tetragonal Sc4Ru3In intermetallic in P4/mmm; PET-OMat-S (machine-learned potential) (remark: without LO-TO splitting); highest-frequency Γ mode without LO–TO splitting 291 cm^-1
LaAgGa2 in R-3m; HSE12s; average DOS within approximately ±0.2 eV of the Fermi level 0.394 states/eV per atom; mean Fermi speed 6.602 10⁵ m/s